With HISS, we obtain for Ir$_{5}$W$_{4}$Mg (110) [P4/mmm] (3.9 Å thick layer) (remark: doubtful: it includes the strain energy of another functional's geometry) a surface energy per unit area of 3.47 J/m^2.
With PBEsol, we obtain for MgSrGe$_{3}$ (001) [Cmcm] (8.1 Å thick layer) a surface energy per unit area of 0.72 J/m^2.